HSE06@PBE predicts that a thin (0001)-oriented layer of lithium niobate (about 9 Å thick, with Na for the outermost Li) has a theoretical lowest direct band-gap energy E_dir of 5.692 eV.
HSE06@PBE gives the (11-20) surface of CaMgS2 (R-3m) (3.8 Å film) a theoretical lowest direct band-gap energy E_dir of 3.570 eV.